DFT results

With PBEsol on rescaled r²SCAN geometries (VASP), we obtain for Sc on Si's site at the triple Shockley stacking fault (5,3) on (0001) in SiC (P63mc) (4H polytype, Zhdanov numbers counted towards the Si face, charge -1) (remark: not checked against measurements; uncertain by about 0.01 eV from the potential step across the fault) an energy change on moving the guest from a bulk cubic site on its lower-energy side of the polar fault to the site nearest the fault plane (negative if bound) of 0.290 eV and an energy change on moving the guest from a bulk cubic site on its lower-energy side of the polar fault to the lowest-energy site near the fault (negative if bound) of 0.086 eV.
With DFT (r2SCAN), we obtain for Mo substituting for Rh at an intrinsic stacking fault (ISF) on (111) in Rh (Fm-3m, no. 225) (remark: not checked against measurements) a segregation energy at the site closest to the fault plane (negative = bound) of -0.170 eV.
Calculations on O in place of one Ni atom in the top plane of the Ni-terminated δ-Ni2Si(100) surface (axes b < a < c, O relaxes off the site) with BEEF-vdW on rescaled rev-vdW-DF2 geometries (remark: the same calculation in rev-vdW-DF2 missed its lab check on pure metals) yield an impurity segregation energy, E(this site) − E(same site type 4.4 Å deep) of -2.21 eV.
With BEEF-vdW on rescaled rev-vdW-DF2 geometries, we obtain for As in place of one Ta atom 1.2 Å below the Si-terminated TaSi2(10-12) surface (remark: the same calculation in rev-vdW-DF2 missed its lab check on pure metals; metastable, as the impurity lies lower away from the site; reference state: metastable, as a structure with a displaced host atom lies lower) an impurity segregation energy, E(this site) − E(same site type 4.2 Å deep) of -1.81 eV.
Calculations on Te_Pt at the unstable stacking fault along the 1/6[11-2] slip path on (111) in Pt (Fm-3m, no. 225) with DFT (r2SCAN) (remark: not checked against measurements) yield a segregation energy at the site closest to the fault plane (negative = bound) of -0.313 eV and a Δγ per 1% of sites (dilute random solution estimate) of -16.1 mJ/m².
Calculations on Ga substituting for Sc at the (111) coherent twin boundary in ScAl3 (Pm-3m, no. 221) (mirror-related twin domains) with r²SCAN (VASP) (remark: not checked against measurements) yield a segregation energy at the site closest to the fault plane (negative = bound) of -0.138 eV, an E_seg at the most stable site near the fault, negative for binding of -0.171 eV and a change in the fault energy per 1% of sites (of the Sc sites, estimated for a dilute random solution) of -2.8 mJ/m².
Calculations on Sb substituting for Se at the (111) coherent twin boundary in ZnSe (F-43m, no. 216) (rotation twin, q = -1) with HSE06 on r²SCAN geometries (remark: not checked against measurements) yield a dopant segregation energy at the site closest to the fault plane, taken from the side of the polar fault with the lower dopant energy, negative values meaning segregation is favored of 0.009 eV and a dopant segregation energy at the most favorable site near the fault, taken from the side of the polar fault with the lower dopant energy, negative values meaning segregation is favored of 0.003 eV.
With BEEF-vdW on rescaled rev-vdW-DF2 geometries, we obtain for boron replacing one molybdenum atom 1.7 Å beneath the silicon-terminated (10-11) face of hexagonal MoSi2 (B displaced from the lattice site after relaxation) (remark: the same calculation in rev-vdW-DF2 missed its lab check on pure metals; reference state: metastable, as the impurity lies lower away from the site) an impurity segregation energy, E(this site) − E(same site type 4.6 Å deep) of -2.01 eV.